First-principles data

PBEsol predicts that Hf2IrPdSi2 (P21/c) (2:2 superlattice) has a density of electronic states g(E) within roughly 0.4 eV on either side of the Fermi level of 0.455 states/eV per atom.
HSE03 predicts that Mg2CoZn3 (R-3m) has a density of electronic states g(E) within roughly 0.4 eV on either side of the Fermi level of 0.401 states/eV per atom.
rSCAN predicts that CsCl-type RuSi (Pm-3m) has a density of electronic states g(E) within roughly 0.4 eV on either side of the Fermi level of 0.138 states/eV per atom.
r2SCAN predicts that Ba2Au2GaSn (P21/c) (2 + 2 superlattice) has a density of electronic states g(E) within roughly 0.4 eV on either side of the Fermi level of 0.587 states/eV per atom.
HSE06 predicts that ScHf2As (Cmcm) has a density of electronic states g(E) within roughly 0.4 eV on either side of the Fermi level of 0.591 states/eV per atom.
PBEsol gives YZrCo2Al (Imm2) a density of electronic states g(E) within roughly 0.4 eV on either side of the Fermi level of 0.953 states/eV per atom.
r2SCAN gives MoWIr2Co4 (Amm2) (1:1 superlattice) a density of electronic states g(E) within roughly 0.4 eV on either side of the Fermi level of 0.616 states/eV per atom, a spin polarization near the Fermi level of 0.86 % and a maximum local spin moment of 1.265 μ_B.
TM predicts that RuC2 (Pmmn) (remark: doubtful: it relaxed to a cell whose proportions differ from the given one's by over 8%) has a density of electronic states g(E) within roughly 0.4 eV on either side of the Fermi level of 0.374 states/eV per atom.
r2SCAN gives LaAg2AlPb (I4mm) (1:1 superlattice) a density of electronic states g(E) within roughly 0.4 eV on either side of the Fermi level of 0.380 states/eV per atom.
HISS gives YGe3 (Cmcm) a density of electronic states g(E) within roughly 0.4 eV on either side of the Fermi level of 0.255 states/eV per atom.
r2SCAN gives TaTiW2 (Pmma) (2 + 2 superlattice) a density of electronic states g(E) within roughly 0.4 eV on either side of the Fermi level of 1.117 states/eV per atom.
When Co2MnGa (Fm-3m) is measured, the ordered moment is 3 μB (L21, for Mn). PBEsol gives L21 Co2MnGa a density of electronic states g(E) within roughly 0.4 eV on either side of the Fermi level of 0.708 states/eV per atom, a spin polarization near the Fermi level of 59.29 % and a maximum local spin moment of 2.658 μ_B.